First-principles data

Q: What does PBEsol + Boltzmann transport give for D88 Si3Ti5 (remark: the same calculation in r2SCAN missed its lab check)?
A: The electron-phonon resistivity at 673 K along [100] is 160 μΩ-cm, the c-axis phonon-limited resistivity at 673 K is 74.6 μΩ-cm and the direction-averaged phonon-limited resistivity at 673 K is 116 μΩ-cm.

Task: estimate the r2SCAN + Boltzmann transport result for Ge2Sc [Cmcm] (remark: this method missed its lab check).
Answer: electron-phonon resistivity at 673 K along [100] 45.1 μΩ-cm, electron-phonon resistivity at 673 K along [010] 75.9 μΩ-cm, c-axis phonon-limited resistivity at 673 K 32.0 μΩ-cm and direction-averaged phonon-limited resistivity at 673 K 45.0 μΩ-cm

Task: estimate the r2SCAN + Boltzmann transport result for tetragonal MoSi2 (remark: this method missed its lab check).
Answer: electron-phonon resistivity at 673 K along [100] 49.0 μΩ-cm, c-axis phonon-limited resistivity at 673 K 31.9 μΩ-cm and direction-averaged phonon-limited resistivity at 673 K 41.5 μΩ-cm

Task: estimate the RPBE + Boltzmann transport result for MoNTa [P4/nmm] (remark: the same calculation in r2SCAN missed its lab check; the phonons aren't converged; the lattice has imaginary phonons at 295 K in one or more functionals).
Answer: electron-phonon resistivity at 673 K along [100] 23.5 μΩ-cm, c-axis phonon-limited resistivity at 673 K 154 μΩ-cm and direction-averaged phonon-limited resistivity at 673 K 32.8 μΩ-cm

Q: What does r2SCAN + SOC + Boltzmann transport give for SiZr2 [I4/mcm] (remark: the same calculation in r2SCAN missed its lab check)?
A: The electron-phonon resistivity at 673 K along [100] is 76.5 μΩ-cm, the c-axis phonon-limited resistivity at 673 K is 28.3 μΩ-cm and the direction-averaged phonon-limited resistivity at 673 K is 48.8 μΩ-cm.

Q: What does RPBE + Boltzmann transport give for ThCr2Si2-type Ir2Si2Y (remark: the same calculation in r2SCAN missed its lab check)?
A: The electron-phonon resistivity at 673 K along [100] is 58.5 μΩ-cm, the c-axis phonon-limited resistivity at 673 K is 26.5 μΩ-cm and the direction-averaged phonon-limited resistivity at 673 K is 41.7 μΩ-cm.

Q: What does r2SCAN + Boltzmann transport give for GeSc [Cmcm] (remark: this method missed its lab check)?
A: The electron-phonon resistivity at 673 K along [100] is 146 μΩ-cm, the electron-phonon resistivity at 673 K along [010] is 79.1 μΩ-cm, the c-axis phonon-limited resistivity at 673 K is 26.2 μΩ-cm and the direction-averaged phonon-limited resistivity at 673 K is 52.1 μΩ-cm.

Q: What does RPBE + Boltzmann transport give for B2LuRh3 [P6/mmm] (remark: the same calculation in r2SCAN missed its lab check; the mean free path is too short for Boltzmann transport to be reliable)?
A: The electron-phonon resistivity at 673 K along [100] is 226 μΩ-cm, the c-axis phonon-limited resistivity at 673 K is 39.6 μΩ-cm and the direction-averaged phonon-limited resistivity at 673 K is 87.9 μΩ-cm.

Q: What does r2SCAN + Boltzmann transport give for Ga [Cmcm] (remark: the lattice has imaginary phonons at 295 K in one or more functionals)?
A: The electron-phonon resistivity at 673 K along [100] is 27.7 μΩ-cm, the electron-phonon resistivity at 673 K along [010] is 23.4 μΩ-cm, the c-axis phonon-limited resistivity at 673 K is 18.1 μΩ-cm and the direction-averaged phonon-limited resistivity at 673 K is 22.4 μΩ-cm.

Q: What does r2SCAN + Boltzmann transport give for LiPd [P-6m2] (remark: this method missed its lab check)?
A: The electron-phonon resistivity at 673 K along [100] is 5.43 μΩ-cm, the c-axis phonon-limited resistivity at 673 K is 22.8 μΩ-cm and the direction-averaged phonon-limited resistivity at 673 K is 7.28 μΩ-cm.

Task: estimate the r2SCAN + SOC + Boltzmann transport result for B2Mo3 [P4/mbm] (remark: the same calculation in r2SCAN missed its lab check).
Answer: electron-phonon resistivity at 673 K along [100] 49.3 μΩ-cm, c-axis phonon-limited resistivity at 673 K 73.1 μΩ-cm and direction-averaged phonon-limited resistivity at 673 K 55.3 μΩ-cm

Task: estimate the RPBE + Boltzmann transport result for AlCTi2 MAX phase (remark: the same calculation in r2SCAN missed its lab check).
Answer: electron-phonon resistivity at 673 K along [100] 25.2 μΩ-cm, c-axis phonon-limited resistivity at 673 K 98.2 μΩ-cm and direction-averaged phonon-limited resistivity at 673 K 33.5 μΩ-cm

Q: What does PBEsol + Boltzmann transport give for LuSi [Cmcm] (remark: the same calculation in r2SCAN missed its lab check)?
A: The electron-phonon resistivity at 673 K along [100] is 120 μΩ-cm, the electron-phonon resistivity at 673 K along [010] is 73.2 μΩ-cm, the c-axis phonon-limited resistivity at 673 K is 22.3 μΩ-cm and the direction-averaged phonon-limited resistivity at 673 K is 44.9 μΩ-cm.

Q: What does r2SCAN + Boltzmann transport give for SiTa2 [I4/mcm] (remark: this method missed its lab check)?
A: The electron-phonon resistivity at 673 K along [100] is 104 μΩ-cm, the c-axis phonon-limited resistivity at 673 K is 64.8 μΩ-cm and the direction-averaged phonon-limited resistivity at 673 K is 86.8 μΩ-cm.

Q: What does RPBE + Boltzmann transport give for Au2Be [I4/mmm] (remark: the same calculation in r2SCAN missed its lab check)?
A: The electron-phonon resistivity at 673 K along [100] is 21.6 μΩ-cm, the c-axis phonon-limited resistivity at 673 K is 21.2 μΩ-cm and the direction-averaged phonon-limited resistivity at 673 K is 21.4 μΩ-cm.

Q: What does r2SCAN + SOC + Boltzmann transport give for CHf2Pb MAX phase (remark: the same calculation in r2SCAN missed its lab check)?
A: The electron-phonon resistivity at 673 K along [100] is 33.4 μΩ-cm, the c-axis phonon-limited resistivity at 673 K is 216 μΩ-cm and the direction-averaged phonon-limited resistivity at 673 K is 46.6 μΩ-cm.